Simulation summary

ZrSnS4 (space group P21/m) was studied in HSE06+D3, where its theoretical Eg^dir equals 2.282 eV.
Fr2TaOCl5 (100) (space group I4mm, No. 107) (3.5 Å film) was studied in r2SCAN+D3(BJ)-ATM, where its theoretical Eg^dir equals 3.255 eV.
Ba5Bi2O2 (space group C2/m) was studied in DFT-r2SCAN, where its theoretical Eg^dir equals 1.286 eV.
Within DFT (LDA), ZnAlAsS (space group R3m, No. 160) is found to have a theoretical Eg^dir of 1.059 eV.
Within DFT-HSE06, K2HfH6 (10-10) (space group P-62m, No. 189) (10.9 Å film) is found to have a theoretical Eg^dir of 4.014 eV.
Within DFT-HSE06, Na2MgSnSe4 (100) (space group I-4, No. 82) (17.2 Å film) is found to have a theoretical Eg^dir of 2.469 eV.
Ca3SeC3 (11-20) (space group P-6m2, No. 187) (8.1 Å film) was studied in sX-LDA, where its theoretical Eg^dir equals 1.035 eV.
Within rev-vdW-DF2, Hf2Sn3S9Se (space group Cm) is found to have a theoretical Eg^dir of 0.891 eV.